Calculated properties

compound, symmetry, case, experiment, theory, remark, result
PdPtSi₂, "Pmn2₁, no. 31", -, -, PET-OMAD-S (machine-learned potential), -, average volume per atom 14.7 Å³ per atom
Cd₄Mg₄S₄Te₃Se, "Imm2, no. 44", -, -, PBEsol, -, average volume per atom 27.5 Å³ per atom
Sn₄S₅Se₃, "R3m, no. 160", "neutral antisite S on the Se sublattice, 24-atom cell, from the pure elements", -, MACE-MPA-0 (machine-learned potential), -, energy of formation -0.03 eV
Ta2WMo2C5, P3m1, -, -, vdW-DF-cx, -, density of electronic states g(E) within roughly 0.4 eV on either side of the Fermi level 0.412 states/eV per atom
FeKCl₃, "Pnma, no. 62", "(001) slab, 7.1 Å film", -, PBEsol, -, valence band maximum below the vacuum level 3.94 eV
MgCaH₄, "I4₁md, no. 109", -, -, PBEsol, -, average volume per atom 12.5 Å³ per atom
Sc₃In₃Ga₂BAl₃N₁₂, "P3, no. 143", -, -, r2SCAN, -, E_form -0.95 eV per atom
GaHgScO₄, "R3m, no. 160", "(11-20) slab, 8.3 Å film", -, HSE06, -, calculated energy gap 2.88 eV
Co3RhAl4, Im-3m, -, -, PBE, -, a-axis length 5.792 Å
chalcopyrite AgGaSe2, I-42d, "(110) surface, 8.6 Å film", -, PBEsol, -, electron affinity χ 4.17 eV
In₄Br₃Cl, -, 2D form, -, rSCAN, doubtful: it includes the strain energy of another functional's geometry, alloy formation energy referenced to the corresponding InCl and InBr sheets 5.623 meV atom⁻¹
Ge5Si3C2, Cm, -, -, PBE, -, a-axis length 12.05 Å; b-axis lattice constant 3.660 Å; lattice constant c 9.123 Å; volumetric mass density 4.465 g/cm³; mean nearest-neighbor separation 2.150 Å; conventional unit cell angle β 119.4 degrees
GaIn₃N₄, "R3m, no. 160", "(11-20) slab, 8.6 Å film", -, r2SCAN, -, valence band maximum below the vacuum level 5.35 eV
Ti₂ZrPb₃O₉, "Cmm2, no. 35", -, -, HSE06, -, calculated widest gap in the density of states around E_F 3.511 eV; calculated energy separation between the highest filled and lowest empty states 3.511 eV
L12 Fe3Pt, Pm-3m, "(111) surface, 8.6 Å film", -, PBE, -, mean nearest-neighbor separation 2.622 Å; z_max − z_min of the slab's atomic positions 6.480 Å; min. internuclear distance 2.599 Å
InAg, "P3m1, no. 156", "(11-20) slab, 9.8 Å film", -, optB88-vdW, -, density of electronic states g(E) within roughly 0.2 eV on either side of the Fermi level 0.323 states/eV per atom
α-SnO, P4/nmm, "sheet, 4 layers", "SnO (P4/nmm): electron affinity 3.8 eV (printed film about 4 nm thick, UPS)", vdW-DF-C09, -, electron affinity χ 3.88 eV
GeO₂, "C2/m, no. 12", "vanadium incorporated on the Ge sublattice (5-fold site), 1 in 12", -, HSE06+D3(BJ)-ATM, -, calculated energy separation between the highest filled and lowest empty states 2.753 eV; total spin magnetic moment of the cell 1 μ_B; highest spin magnetic moment among all atomic sites 0.718 μ_B
CoTiSi, "P31m, no. 157", -, -, PBE, -, density of electronic states g(E) within roughly 0.4 eV on either side of the Fermi level 0.735 states/eV per atom
GaIn₂N₃, "P6₃mc, no. 186", "O incorporated on the N sublattice (next to 1 Ga and 3 In), 1 in 18", -, PBEsol, -, substitutional energy -2.22 eV
PbCa₃F₈, "P4/mmm, no. 123", "Au incorporated on the Pb sublattice, 1 in 4", -, PBE, -, substitutional energy 5.60 eV
InGaAsBi, "R3m, no. 160", "(11-20) slab, 11.0 Å film", -, r2SCAN, doubtful: it includes the strain energy of another functional's geometry, surface energy 0.46 J m⁻²
TiHf₃N₄, "Pm-3m, no. 221", "neutral H interstitial defect, 32-atom cell", -, r2SCAN, -, maximum atomic displacement in the host lattice 0.164 Å
GaInN₂, "Pmn2₁, no. 31", -, -, LDA, -, θ_D from the mean sound velocity 480.9 K
BAs, "P-6m2, no. 187", "2D form, 2 layers", -, vdW-DF2, doubtful, valence band maximum below the vacuum level 5.21 eV
NbMo2CN2, P-6m2, "neutral C interstitial, 24-atom cell, from the pure elements", -, PBE, doubtful: it includes the strain energy of another functional's geometry, energy of formation 6.20 eV
Hf₃CN₂, "P-3m1, no. 164", "(10-10) slab, 8.3 Å film", -, LDA, -, surface energy 3.32 J m⁻²
Zn₂SSe, "R3m, no. 160", "(11-20) slab, 5.8 Å film", -, PBE0@PBE, -, electron affinity χ 3.06 eV
Cs4Sb3P3, Cm, -, -, PBE, -, orientationally averaged effective hole mass (harmonic average) 0.572 m0
ilmenite TiNiO₃, -, "(0001) slab, 13.8 Å film", -, PBEsol+U, -, electron affinity χ 6.48 eV
GaAgO₂, "P3m1, no. 156", -, -, PBE, -, Fermi-surface average of v_F 1.284 10⁵ m/s; Hill-averaged shear modulus G_H 20.24 GPa; aggregate Young's modulus Y (VRH) 56.40 GPa; stiffness matrix element C11 116.8 GPa; stiffness matrix element C12 68.11 GPa; stiffness matrix element C13 62.67 GPa
VMn₂PO₇, "Cm, no. 8", -, -, PBE0, -, calculated energy gap 2.05 eV